Compound, System, Theory, Remark, Shift of the onset of the O K-edge absorption (relative to the same atom without the defect) [eV], Shift of the centroid of the O K-edge absorption (relative to the same atom without the defect) [eV]
low-density a-InGaZnO4 model with ρ = 4.75 g·cm⁻³, "O atom (neighbours Ga at 1.83 Å (which has 4 O), Zn at 1.98 Å (4 O), In at 2.18 Å (3 O); 3.72 Å from the defect) at an O vacancy (charge 0; the missing O was bonded to 3 In; nearest metals In at 1.9 Å, In at 2.0 Å, In at 3.0 Å, Zn at 3.3 Å and In at 3.6 Å)", LAK with a full core hole on r²SCAN geometries, such values missed their lab check; a learned potential made the glass, -0.20, -0.08